Computed values

compound	symmetry	system	theory	remark	formation energy [eV]
A15 PtNb3	-	neutral platinum antisite on the niobium site, 32-atom supercell, Nb-rich conditions	SevenNet-0 (machine-learned potential)	-	1.12
hexagonal yttria	P-3m1	neutral oxygen vacancy (6-fold site), 30-atom supercell, Y-rich conditions	MACE-MPA-0 (machine-learned potential)	-	-0.02
potassium tantalum niobium oxide K2TaNbO6	P4/mmm	neutral lithium interstitial, 30-atom simulation cell, with respect to the elemental phases	GGA-PBE	doubtful: it includes the strain energy of another functional's geometry	-0.13
SnGe2Si3N8	Pm	neutral germanium vacancy (site 1 of 2), 28-atom simulation cell, with respect to the elemental phases	GGA-PBE	-	8.16
ordered Si0.5Sn0.5	P3m1	neutral silicon antisite on the tin site, 36-atom supercell, Si-rich conditions	GGA-PBEsol	doubtful: it includes the strain energy of another functional's geometry	0.54
hafnium niobium titanium silicide HfNb2TiSi4	R3m	neutral hafnium vacancy, 32-atom simulation cell, with respect to the elemental phases	vdW-DF-cx	doubtful: it includes the strain energy of another functional's geometry	3.42
calcium magnesium hydride CaMgH4	P21/m	neutral hydrogen vacancy (site 3 of 4), 24-atom simulation cell, with respect to the elemental phases	GGA-PBE	-	1.27
GeSiCSn	Pm	neutral silicon vacancy (next to 4 Ge), 24-atom simulation cell, with respect to the elemental phases	GGA-PBE	-	0.34
intermetallic LaTh3Zn2	Fmm2	neutral lanthanum vacancy, 24-atom simulation cell, with respect to the elemental phases	GGA-PBEsol	-	2.51
ordered In0.25Ga0.75P	R3m	neutral gallium vacancy (site 3 of 3), 32-atom simulation cell, with respect to the elemental phases	PET-OMat-S+D3(BJ) (machine-learned potential)	-	4.26
ordered Sn0.75Si0.25S2	-	neutral sulfur vacancy (site 3 of 3) in a sheet, 24-atom simulation cell, with respect to the elemental phases	rev-vdW-DF2	doubtful: it includes the strain energy of another functional's geometry	1.52
WS2	-	neutral S-on-W antisite in a sheet, 36-atom cell, W-rich	GGA-PBE	-	7.23